When a sheet of AgSb2Te4 (No. 166) (2L) is calculated with PBEsol+D3(BJ), the density of states N(E) averaged over approximately E_F ± 0.2 eV is 0.481 states/eV per atom. We ran DFT-r2SCAN on Cu substituting for Zn in CdZn2S2Te (Imm2) (10% Cu) and found that its cell parameter a is 3.939 Å, its b is 12.43 Å, its unit-cell parameter c is 5.818 Å, its avg. dopant–NN distance (4 neighbors) is 2.383 Å and its volume change per atom is -1.232 %. When the (010) surface of Mg-Pt-Pd compound Mg2Pt3Pd8 (No. 2) (thickness t = 17.7 Å) is calculated with BEEF-vdW, the electron work function is 4.7 eV. In experiments on undoped Al2SiO5 (kyanite, P-1), the band gap is 9.4 eV (300 K, normal-incidence specular reflectance). When bismuth incorporated on the silicon sublattice (BiSi) (site 1 of 2) in kyanite (Al2SiO5) (1 in every 4 substituted) is calculated with rSCAN, the calculated largest eigenvalue gap in the neighborhood of the Fermi level is 3.474 eV and the calculated E_LUMO − E_HOMO is 0.525 eV. When gallium incorporated on the indium sublattice (GaIn) in yttrium indium sulfide (Y4InS2) (No. 11) (1 in every 4 substituted) is calculated with r2SCAN-L, the density of states N(E) averaged over approximately E_F ± 0.4 eV is 0.623 states/eV per atom. We ran DFT (LDA) on neutral oxygen at an interstitial site (O(i)) in La-Co-Sn compound La3Co2Sn7 (No. 10) (relative to the pure elements, supercell of 24 atoms) (remark: doubtful: it includes the strain energy of another functional's geometry) and found that its defect formation energy is -3.8 eV. We ran HSEsol on phosphorus incorporated on the oxygen sublattice (PO) in zirconium orthogermanate (ZrGeO4) (No. 141) (1 in every 24 substituted) and found that its calculated largest eigenvalue gap in the neighborhood of the Fermi level is 1.824 eV, its calculated E_LUMO − E_HOMO is 1.716 eV, its total spin moment per cell is 1 μ_B and its maximum site-projected spin moment is 0.389 μ_B. When the (100) surface of Y-Au-Al compound YAu2Al2 (No. 139) (thickness t = 8.2 Å) is calculated with DFT-r2SCAN, the electron work function is 4.2 eV.